Calculated properties

Formula	Case	Method	Remark	Shortest bond from adsorbate Cl to surface Zr [Å]	Shortest bond from adsorbate Ti to surface O [Å]	Shortest hydrogen bond (O-H···Cl, from the surface's H to the acceptor) [Å]	Largest change in Ti-Cl bond length on adsorption [Å]
TiCl<sub>4</sub> on the hydroxylated (-111) facet of monoclinic-phase ZrO<sub>2</sub> bearing 4.5 bridging OH nm⁻²	not dissociated, surface concentration 0.75E14 cm-2	r2SCAN+rVV10	a bond of the surface opens	2.72	1.94	2.06	0.323